First-principles data

Within PBEsol+DMFT, spinel MgV2O4 [Fd-3m] (remark: not the ground state) is found to have a largest long-lived d-shell local moment in the paramagnetic state of 1.921 μ_B and a largest instantaneous d-electron local moment of 2.137 μ_B.